First-principles data

clean (2 × 1) Si(001) surface, band of the wag of SiH2 bonded to C and Ge (mixed with the rock of CH3 bonded to Si; one mode per cell) at the reacting site after the step SiH3CH3(g) → SiH2CH3* + H* (at neighbouring atoms of two dimers in one row (bare Ge and bare Ge)), computational cell 2.4 nm² in area | GGA-PBEsol (remark: not checked against measurements; the product may have lower forms) | infrared intensity (per cell, field normal to the surface): 7.9 km/mol